TASK on r²SCAN geometries run on Nb-doped InGaZnO4 (R3m, 6.25% of Ga sites, 7.7×10²⁰ cm⁻³), Ga and Zn on separate crystal planes, periodically arranged neutral dopants, cell fixed to the undoped r2SCAN one, site point group m, spin-orbit interaction omitted (remark: not checked against measurements; another form is close in energy, and other methods may prefer it) finished: mean energy of the lowest minority-spin Nb d level in the conduction band (above the valence band edge) = 4.75 eV, bottom of the lowest minority-spin Nb d level in the conduction band (above the valence band edge) = 4.65 eV, top of the lowest minority-spin Nb d level in the conduction band (above the valence band edge) = 4.84 eV, filling of the lowest minority-spin Nb d level in the conduction band = 0.0 %, share on Nb of the lowest minority-spin Nb d level in the conduction band = 66 %
scalar-relativistic CCSD(T) run on isolated Tc⁰–Lu⁰ atom pair, lowest-energy state found, with respect to the isolated atoms (remark: not checked against measurements) finished: interaction energy (0.4 Å apart) = 6988.1 eV, interaction energy (0.45 Å apart) = 4891.7 eV, interaction energy (0.5 Å apart) = 3430.6 eV, interaction energy (0.6 Å apart) = 1788.4 eV, interaction energy (0.7 Å apart) = 1008.2 eV, interaction energy (0.8 Å apart) = 587.2 eV